Simulation summary

HSE06 ΔSCF on r²SCAN+rVV10 geometries run on hydroxylated wurtzite ZnO(0001) (5.6 bridging OH/nm²), surface Zn atom (bonded to 3 O, and to C of the adsorbate; 1.0 Å below the adsorbate-free surface's top heavy atom) beside reacted AlEt3 (split into C4H10Al (on O) and C2H5 (on Zn)), coverage 0.92 per nm² (remark: its lab check passed, but had no case like this; the slab has an unscreened polarization field; the slab's own field lowers the top's lines by roughly 0.2 eV against the substrate's; its calibration, in a metal, may not carry over; other products may be lower) finished: Zn 2p3/2 binding energy (referenced to the vacuum level of the adsorbate-free surface, calibrated to one measured line) = 1023.70 eV